Computed values

[an estimate of the branch point (r2SCAN)] tetragonal Cd5SeS4 [#82]: E_BP − E_VBM = 1.45 eV